We ran DFT-PBEsol on Al₄NSb₃ (I-42m) (+3% uniaxial strain along [110]) and found that its density of electronic states g(E) within roughly 0.2 eV on either side of the Fermi level is 0.086 states/eV per atom, its strain-induced change in total energy is 5.477 meV/atom and its tension-positive uniaxial stress is 2.494 GPa. We ran DFT-PBEsol on Al₃P₂As (I-4m2) (+0.5% biaxial strain in the (001) plane) and found that its lowest optical-branch frequency at the BZ center (negative for an imaginary mode) is 102.3 cm-1, its mean phonon thermal conductivity κ_ph at a temperature of 300 K is 42.69 W m⁻¹ K⁻¹, its phonon thermal conductivity perpendicular to the c-axis at 300 K is 48.48 W m⁻¹ K⁻¹ and its isotropic average of the lattice thermal conductivity tensor at 300 K in the absence of isotopic disorder is 42.69 W m⁻¹ K⁻¹. When KAuI₂ (C2/m) (on the lattice of TlAuI2) is calculated with DFT-r2SCAN, the lowest optical-branch frequency at the BZ center (negative for an imaginary mode) is 41.19 cm-1, the one-third of the trace of the high-frequency dielectric tensor is 3.474 and the mean long-wavelength refractive index is 1.864. We ran HSE12s on TiIn3 (I4/mmm) and found that its calculated VBM–CBM gap is 0.00 eV. When Hf₂V₂W₃ (R-3m) (on the lattice of Ti2V2W3) is calculated with DFT-PBEsol, the density of electronic states g(E) within roughly 0.2 eV on either side of the Fermi level is 1.127 states/eV per atom. When Ta₃Nb₅Pt₂ (Amm2) is calculated with DFT-HSE06, the average volume per atom is 17.3 Å³ per atom. We ran PET-MAD-S 1.6 (machine-learned potential) on NaScGeBr3Cl3 (P1) and found that its E_f is -1.72 eV atom⁻¹. We ran r²SCAN+rVV10 on Mg₂InHf₃Ir₆ (Immm) and found that its average volume per atom is 16.2 Å³ per atom. We ran DFT-PBEsol on HfMoSn2S8 (C2/m) (+1.5% biaxial strain in the (010) plane, other dimensions held) and found that its density of electronic states g(E) within roughly 0.4 eV on either side of the Fermi level is 0.454 states/eV per atom, its strain-induced change in total energy is 2.871 meV/atom and its average in-plane normal stress (+ tensile, − compressive) is 1.346 GPa. We ran DFT-PBEsol on La₂PdCu (Fm-3m) and found that its average volume per atom is 23.4 Å³ per atom. When Zn₅Cu₄ (I4/mmm) (at 4 GPa) is calculated with SevenNet-l3i5 (machine-learned potential) (remark: doubtful: it relaxed to a cell whose proportions differ from the given one's by over 8%), the average volume per atom is 12.8 Å³ per atom. We ran LAK on Ru4Al3Ge (Im-3m) and found that its average volume per atom is 13.6 Å³ per atom.